PBEsol gives the (100) surface plane of matlockite-type BaFCl in P4/nmm, tetragonal (10.9 Å thick layer) an ionization potential of 6.1 eV.
HSE06 predicts that the (110) surface plane of Rh2AgZn3 in P4/mmm, tetragonal (8.6 Å thick layer) has a theoretical band gap of 0.0 eV.